First-principles data

The (001) facet of sigma-Ta2Al (space group P42/mnm) (terminated by half a layer of Ta over Ta6Al5) was studied in r2SCAN meta-GGA, where its average surface stress (fxx + fyy)/2 (positive in tension) equals 1.8 N/m.

Within HSE06 hybrid DFT, N on O's site in Li4InAsO6 (space group C2) (site 4c at 0.22 0.3 0.73) is found to have an E(+/0) - E_VBM of 1.02 eV, an E_CBM - E(+/0) of 3.87 eV, an E(0/-) - E_VBM of 2.27 eV and an E_CBM - E(0/-) of 2.62 eV.

The N-Cu pair (N_O–Cu_i) in monoclinic HfO2 (space group P21/c) was studied in HSE06 hybrid DFT (remark: the host may rearrange around N_O–Cu_i(-2)), where its total magnetic moment in charge state -2 equals 0 μB.

Within r2SCAN with HSE06 band edges, a vacancy on the O sublattice in Na2Te2O5 (space group C2/c) (site 8f at 0.25 0.25 0.37) (remark: further charges may be stable) is found to have an E(2+/0) - E_VBM of 1.80 eV and an E_CBM - E(2+/0) of 2.28 eV.

Within HSE06 hybrid DFT, the (210) facet of perovskite KNiF3 (terminated by half a layer of KF over NiF2, from the bulk band edges) is found to have a VBM depth below vacuum of 7.14 eV.

Within r2SCAN+rVV10 with HSE06 band edges, Mn on In's site in AgInSeS (space group Cc) (remark: further charges may be stable) is found to have an unpaired-spin count for q = 0 of 4 and an unpaired-spin count for q = -1 of 5.

The (100) facet of Ba4Bi3 (space group I-43d) (terminated by half a layer of Bi over 2 Ba) was studied in r2SCAN+rVV10, where its γ_surf equals 0.51 J m-2.

F diffusion via vacancies in YOF (rhombohedral, +1 charge state) was studied in RPA+ on r2SCAN's orbitals (remark: not checked against measurements), where its E_mig for a single NN jump of 2.58 Å equals 0.13 eV.